Simulation summary

We ran r2SCAN+rVV10 on the band of the Si-O stretch of OH bonded to Si (mixed with the bend of OH bonded to Si; motion of the slab's own bonds; 6 modes per cell) at the reacting site before the step O-H* + SiMe3(NEt2) → O-SiMe2(NEt2)* + CH4 on α-cristobalite SiO2(101) with 4.9 single silanols per nm² (1.6 nm² cell) (remark: such values missed their lab check in r2SCAN+rVV10) and found that its lowest harmonic frequency in the band is 890 cm^-1, its harmonic wave number of the uppermost mode in the band is 957 cm^-1, its harmonic vibrational frequency for an electric field normal to the surface is 924 cm^-1 and its harmonic IR band position for light polarized parallel to the surface is 911 cm^-1. We ran r2SCAN+rVV10 on the band of the antisymmetric Si-C stretch of CH3 bonded to Si (mixed with the rock of CH3 bonded to Si; 2 modes per cell) at the reacting site after the step O-H* + SiMe3(NMe2) → O-SiMe3* + HNMe2 on Si(111)–OH at 100% coverage of the Si atop sites (simulation cell of 1.2 nm²) (remark: an idealized termination; the product may have lower forms) and found that its lowest harmonic frequency in the band is 687 cm^-1 and its harmonic wave number of the uppermost mode in the band is 692 cm^-1.